Calculated properties

Calculations on Li replacing Ga neighboring an O vacancy defect in β-Ga2O3 in C2/m (charge +1, spin 1/2, on the Ga site with 4 O at a mean 1.84 Å and the O site with 3 Ga at a mean 1.91 Å, about C1 symmetry, nucleus: O with 1 Li at 1.87 Å and 2 Ga at 1.89 to 2.03 Å, with the most spin) with r2SCAN on HSE06 geometries yield a quadrupolar coupling constant χ of oxygen-17 of -10.7 MHz and a site spin magnetisation (Voronoi-cell integration) of 0.739 electrons.

Calculations on Al on Hf's site next to W on Hf's site in monoclinic HfO2 in P21/c (charge 0, spin 1/2, about C1 symmetry, nucleus: O with 1 W at 2.16 Å, 2 Hf at 2.16 to 2.37 Å, 1 Al at 2.18 Å and 1 O at 2.47 Å, 2.16 Å from the atom with the most spin) with r2SCAN on HSE06 geometries yield a quadrupolar coupling constant χ of oxygen-17 of 2.11 MHz and a site spin magnetisation (Voronoi-cell integration) of 0.025 electrons.